Computed values

| formula | symmetry | system | theory | remark | result |
|---|---|---|---|---|---|
| ordered GeSe0.75S0.25 | P-1 | germanium-site rhenium, ordered alloy, Wyckoff position 2i with 1 S and 2 Se neighbors at an average distance of 2.53 Å | DD-RSH-CAM | - | 300 K emission peak width (FWHM) for capture of a CBM electron by the 0 charge state 0.25 eV |
| YAG (Y3Al5O12) | Ia-3d | Cr on Al's site, on the 16a site with 6 O neighbours at a mean 1.92 Å | HSE | this method missed its lab check on levels | 300 K emission peak width (FWHM) for capture of a CBM electron by the +1 charge state 0.75 eV |
| ordered Mg0.25Zn0.75Se | P-43m | zinc-site iron, atomically ordered alloy | DD-RSH-CAM | this method missed its lab check on levels | 300 K emission peak width (FWHM) for capture of a CBM electron by the +1 charge state 0.33 eV |
| orthorhombic SBT | Cmc21 | tantalum-site platinum | HSE | - | 300 K emission peak width (FWHM) for capture of a CBM electron by the 0 charge state 0.64 eV |
| corundum-type gallia | - | gallium-site rhodium | HSE | - | 300 K emission peak width (FWHM) for capture of a CBM electron by the +1 charge state 0.62 eV |
| cubic boron arsenide | F-43m | manganese interstitial defect | DD-RSH-CAM | a lower state may be missing; this method missed its lab check on levels | 300 K emission peak width (FWHM) for capture of a CBM electron by the +2 charge state 0.19 eV |
| ordered Ga0.75Al0.25P | P-43m | nitrogen interstitial defect, atomically ordered alloy | DD-RSH-CAM | a lower state may be missing; this method missed its lab check on levels | emission linewidth at room temperature for hole capture by the -1 charge state 0.44 eV |
| inverse spinel zinc orthostannate | P4122 | tin-site cobalt | DD-RSH-CAM | this method missed its lab check on levels | 300 K emission peak width (FWHM) for capture of a CBM electron by the 0 charge state 0.73 eV |
| ordered Ga0.25Al0.75P | P-43m | gallium-site zirconium, atomically ordered alloy | DD-RSH-CAM | this method missed its lab check on levels | emission linewidth at room temperature for hole capture by the 0 charge state 0.22 eV |
| luzonite Ga3AlAs4 | P-43m | Pb on Al's site, an ordered alloy | DD-RSH-CAM | a charge may not be stable; this method missed its lab check on levels | emission linewidth at room temperature for hole capture by the 0 charge state 0.23 eV |
| ordered Mg0.5Zn0.5O | Pmc21 | zinc-site chromium, atomically ordered alloy | DD-RSH-CAM | this method missed its lab check on levels | 300 K emission peak width (FWHM) for capture of a CBM electron by the +2 charge state 0.94 eV |
| Pb2ZrTiO6 | R3m | Rh on Ti's site | HSE | - | 300 K emission peak width (FWHM) for capture of a CBM electron by the 0 charge state 0.59 eV |
| cubic zinc telluride | - | zinc-site scandium | HSE | this method missed its lab check on levels | emission linewidth at room temperature for hole capture by the 0 charge state 0.22 eV |
| B-niobia | - | niobium-site rhenium | HSE | - | emission linewidth at room temperature for hole capture by the +1 charge state 0.75 eV |
| ordered In0.5Al0.5P | P-4m2 | indium-site nickel | HSE | this method missed its lab check on levels | 300 K emission peak width (FWHM) for capture of a CBM electron by the 0 charge state 0.27 eV |
| MgAl2O4 spinel | Fd-3m | Ti on Al's site | DD-RSH-CAM | this method missed its lab check on levels | emission linewidth at room temperature for hole capture by the 0 charge state 0.81 eV |